formula  case  method  remark  result
amorphous Hf41Si11N48 with one added Hf atom  optimized from starting points in the largest free-volume pockets, avg. over sites  DFT (r2SCAN)  not checked against measurements; a learned potential made the glass  solution energy referenced to bulk Hf 0.21 eV
amorphous Ta40W35Si25 with one added Si atom  optimized from starting points in the largest free-volume pockets, avg. over sites  RPBE on r2SCAN geometries  not checked against measurements; a learned potential made the glass; the glass settled further at some sites  solution energy referenced to bulk Si 0.10 eV